Formula, System, Functional, Remark, Result
H₃O⁺-mediated Si–O bond hydrolysis in Si(OH)₃–OSi(OH)₃ (SiO₂ cluster model) in aqueous solution, "1 M etchant, 6 more waters treated explicitly, associative channel", ωB97M-V/SMD//B3LYP-D4, "this method missed its lab check; the change with temperature is unreliable; a lower path may exist; probably too high, as the hydronium must stay beside the bond", "Gibbs energy barrier at 80 °C (largest rise from the reactants or any minimum reached first) 87.6 kJ/mol; log10 of the Eyring rate per bond in s⁻¹ (80 °C, 1 mol/L of etchant) -0.1; Gibbs energy barrier at 160 °C (largest rise from the reactants or any minimum reached first) 104.8 kJ/mol; log10 of the Eyring rate per bond in s⁻¹ (160 °C, 1 mol/L of etchant) 0.3"
the reaction SiCl4* → SiCl3* + Cl* on Co/Si-terminated CoSi(100) precovered with 13.7 Si per nm², 1.17 nm² cell, rev-vdW-DF2, this method missed its lab check on clean surfaces' barriers; the saddle is mainly another motion than the bond's breaking, activation barrier from the adsorbed reactant 0.55 eV; energy of the transition state relative to the gas-phase reactant 0.11 eV